Calculated properties

With DD-RSH-CAM, we obtain for interstitial Mo in ferroelectric LiTaO3 (R3c) (remark: a lower state may be missing; a further charge may be stable; the guest may have taken a host atom's site; this method missed its lab check) a most positive stable charge state of 6 e.

Calculations on a tantalum-for-aluminum substitution (Ta_Al) in Al7BN8 (Cm) (chemically ordered alloy, 4b site, 4 N neighbors, mean bond length 1.90 Å) with DD-RSH-CAM (remark: a further charge may be stable) yield a most positive stable charge state of 2 e.

With DD-RSH-CAM, we obtain for K on Ga's site in zinc-blende GaAs (F-43m) (remark: a further charge may be stable) a most positive stable charge state of 0.00 e and a lower limit of the stable charge states of -2 e.

Calculations on a bromine-for-carbon substitution (Br_C) in 3C-silicon carbide (F-43m) with DD-RSH-CAM (remark: a further charge may be stable) yield a most positive stable charge state of 3 e and a lower limit of the stable charge states of 0.00 e.

With r2SCAN+rVV10 with HSE06 band edges, we obtain for a cobalt-for-aluminum substitution (Co_Al) in AlIn3As4 (P-43m) (alloy with ordered site occupancies) (remark: this method missed its lab check) a most positive stable charge state of 0.00 e and a lower limit of the stable charge states of -1 e.

Calculations on a platinum-for-gallium substitution (Pt_Ga) in wurtzite gallium(III) nitride (P6_3mc) with r2SCAN with HSE06 band edges (remark: a charge may not be stable) yield a most positive stable charge state of 3 e and a lower limit of the stable charge states of -2 e.

Calculations on Y on Mo's site in free-standing monolayer 2H-MoS2 with HSE06 (remark: a further charge may be stable) yield a maximum stable charge state of 0.00 e and a lower limit of the stable charge-state range of -2 e.

With r2SCAN with HSE06 band edges, we obtain for an yttrium-for-zinc substitution (Y_Zn) in wurtzite zinc(II) oxide (P6_3mc) (remark: a further charge may be stable; this method missed its lab check) a most positive stable charge state of 1 e and a lower limit of the stable charge states of 0.00 e.

Calculations on a germanium-for-indium substitution (Ge_In) in wurtzite indium(III) nitride with DD-RSH-CAM (remark: a further charge may be stable; this method missed its lab check) yield a most positive stable charge state of 1 e and a lower limit of the stable charge states of 0.00 e.

With r2SCAN with HSE06 band edges, we obtain for a hydrogen-for-oxygen substitution (H_O) in rutile germania (remark: a further charge may be stable; this method missed its lab check) a most positive stable charge state of 1 e and a lower limit of the stable charge states of 0.00 e.

Calculations on a hydrogen interstitial defect (H_i) in polar orthorhombic zirconium dioxide with DD-RSH-CAM (remark: a lower state may be missing; this method missed its lab check) yield a most positive stable charge state of 1 e and a lower limit of the stable charge states of -1 e.

With HSE06, we obtain for Se_In defect in a free-standing InSe monolayer a maximum stable charge state of 1 e and a lower limit of the stable charge-state range of -1 e.

Calculations on As on Hf's site in HfZrO4 (P-1) (an ordered alloy) with HSE06 (remark: this method missed its lab check) yield a most positive stable charge state of 1 e and a lower limit of the stable charge states of -1 e.

Calculations on a hafnium-for-gallium substitution (Hf_Ga) in Al7GaN8 (Cm) (alloy with ordered site occupancies) with DD-RSH-CAM (remark: a lower state may be missing; a further charge may be stable; this method missed its lab check) yield a most positive stable charge state of 1 e.

With DD-RSH-CAM, we obtain for Pt on Ti's site in rutile TiO2 (P42/mnm) a most positive stable charge state of 2 e and a lower limit of the stable charge states of -2 e.

Calculations on Ni on Ge's site in diamond-cubic Ge (Fd-3m) with HSE06 (remark: a further charge may be stable; this method missed its lab check) yield a most positive stable charge state of 0.00 e.

With HSE06, we obtain for an iron interstitial defect (Fe_i) in Al7ScN8 (Cm) (alloy with ordered site occupancies) (remark: a lower state may be missing; this method missed its lab check) a most positive stable charge state of 3 e and a lower limit of the stable charge states of -1 e.

With DD-RSH-CAM, we obtain for Sb on In's site in bixbyite In2O3 (Ia-3) (on the 8a site with 6 O neighbours at a mean 2.18 Å) (remark: a further charge may be stable) a most positive stable charge state of 2 e and a lower limit of the stable charge states of 0.00 e.

With HSE06, we obtain for an arsenic-for-oxygen substitution (As_O) in alpha-beryllia (remark: a further charge may be stable; not checked against measurements) a most positive stable charge state of 5 e and a lower limit of the stable charge states of -1 e.

With r2SCAN with HSE06 band edges, we obtain for N on O's site in ZnInGaO4 (R3m) (on the 3a site with 3 Ga neighbours at a mean 1.91 Å) (remark: this method missed its lab check) a most positive stable charge state of 1 e and a lower limit of the stable charge states of -1 e.

With dielectric-dependent range-separated hybrid r2SCAN, we obtain for an adatom of Hf on free-standing monolayer 1T-HfSe2 (remark: a further charge may be stable; a charge is only barely stable) a maximum stable charge state of 2 e and a lower limit of the stable charge-state range of -2 e.

With HSE06, we obtain for interstitial Mn in 2H-WS2 (P63/mmc) (remark: a lower state may be missing; a further charge may be stable; this method missed its lab check) a most positive stable charge state of 2 e and a lower limit of the stable charge states of 0.00 e.

With r2SCAN with HSE06 band edges, we obtain for Nb on Te's site in alpha-TeO2 (P41212) (remark: this method missed its lab check) a most positive stable charge state of 1 e and a lower limit of the stable charge states of -1 e.

With r2SCAN with HSE06 band edges, we obtain for an aluminum interstitial defect (Al_i) in ferroelectric LN (remark: a lower state may be missing; the guest may have taken a host atom's site; a further charge may be stable) a most positive stable charge state of 3 e.

Calculations on an aluminum-for-titanium substitution (Al_Ti) in rhombohedral BTO (R3m) with r2SCAN with HSE06 band edges (remark: this method missed its lab check) yield a most positive stable charge state of 1 e and a lower limit of the stable charge states of -1 e.

With HSE06, we obtain for an arsenic-for-silicon substitution (As_Si) in disilicon dinitride oxide (Cmc2_1) (remark: this method missed its lab check) a most positive stable charge state of 1 e.

Calculations on a beryllium-for-silicon substitution (Be_Si) in GeSi3 (P-4m2) (at the 2g position of the ordered alloy, a site surrounded by 2 Si and 2 Ge atoms at 2.38 Å on average) with r2SCAN with HSE06 band edges (remark: a further charge may be stable; this method missed its lab check) yield a most positive stable charge state of 0.00 e and a lower limit of the stable charge states of -2 e.

Calculations on interstitial H in trigonal Te (P3121) with HSE06 (remark: this method missed its lab check) yield a most positive stable charge state of 1 e and a lower limit of the stable charge states of -1 e.

Calculations on a substitutional lead impurity (Pb_C) in carbon (Fd-3m) with r2SCAN with HSE06 band edges yield a most positive stable charge state of 1 e and a lower limit of the stable charge states of 0.00 e.

With r2SCAN with HSE06 band edges, we obtain for a potassium interstitial defect (K_i) in B3 aluminum arsenide (remark: a lower state may be missing) a most positive stable charge state of 1 e and a lower limit of the stable charge states of 0.00 e.

With dielectric-dependent range-separated hybrid r2SCAN, we obtain for a vacancy of B beside an adatom of H in free-standing monolayer h-BN a maximum stable charge state of 0.00 e and a lower limit of the stable charge-state range of -2 e.

Calculations on Bi on Si's site in alpha-Si3N4 (P31c) (on the 6c site with 4 N neighbours at a mean 1.74 Å) with DD-RSH-CAM (remark: a further charge may be stable; this method missed its lab check) yield a most positive stable charge state of 1 e.